Calculated properties

Q: What does r2SCAN+rVV10 give for the aluminum (111) surface with a quarter of its top-layer atoms replaced by bismuth (remark: the added element's arrangement is assumed)?
A: The electron work function is 4.2 eV.

Task: estimate the r2SCAN meta-GGA result for decohesion at a (111) layer of lead atoms substituting for iridium in Ir (#225) (3.91 Pb per nm² or 1 per 4 primitive cells of the plane, neutral cell, cut between atomic planes 2.22 Å apart, with Pb on the relaxed surface after cleaving).
Answer: electron work function (of the face with Pb) 4.2 eV